DFT results

We ran optB88-vdW//r²SCAN+rVV10 on the reaction Mo(NMe2)4 → C8H23MoN4* + H* (by C-H scission; Mo(NMe2)4 = tetrakis(dimethylamido)molybdenum) at a full inhibitor layer of acetylacetone (enol) (bound by Hacac → C5H7O2* + ½ H2; 2.7 per nm²), less one molecule per cell, on bare W(110) (1.48 nm² cell) (remark: not checked against measurements; an unconfirmed saddle) and found that its apparent barrier (transition state vs. separated reactants) is -0.54 eV and its transition-state energy difference between the inhibited and uninhibited surfaces (inhibited − uninhibited, each at its best site) is 3.10 eV.
When polar Pca2₁ Hf0.5Zr0.5O2 containing Mn on 3.12% of cation sites together with compensating O-site vacancies on 1.56% of O sites (σ = 0, Zr16Hf15MnO63 SQS (one configuration), monodomain, direction 1 = longest axis, direction 3 = +P defined from the fluorite structure) is calculated with DFT (r2SCAN) (remark: not checked against measurements), the piezoelectric modulus d33 is -1.4 pm/V, the piezoelectric modulus d31 is -3.4 pm/V, the piezoelectric modulus d32 is -2.5 pm/V, the piezoelectric modulus d15 is -3.3 pm/V, the piezoelectric modulus d24 is 7.8 pm/V and the substrate-clamped piezoelectric response d33,f along c is -3.11 pm/V.
When C on O's site next to Si on Zr's site in monoclinic ZrO2 (P21/c) (charge +2, at a 3-fold site of O, C1 symmetry, local vibrational mode: the highest of 2) is calculated with DFT (r2SCAN) (remark: its lab check passed, but had no case like this), the harmonic isotope shift ν(¹³C) − ν(¹²C) for substitution of the defect C atom is -26.8 cm-1, the change in harmonic wavenumber when the defect's silicon-28 atom is replaced by silicon-30 is -2.4 cm-1 and the Δω_harm (¹⁶O → ¹⁸O at an O site 1.42 Å from the defect C) is -9.7 cm-1.
When a Zn atom (bonded to 5 O; 3.62 Å from the defect) at interstitial H (charge -1; as H on metal; nearest metals Zn at 1.7 Å, Zn at 1.7 Å, Zn at 2.8 Å, Ga at 2.8 Å and Zn at 3.1 Å) in amorphous Ga-Zn oxide (Ga:Zn = 1:2) is calculated with LAK on r²SCAN geometries (remark: such values missed their lab check; a learned potential made the glass; usually not the lowest form at this charge), the ⁶⁷Zn quadrupolar coupling constant C_Q is -23.3 MHz.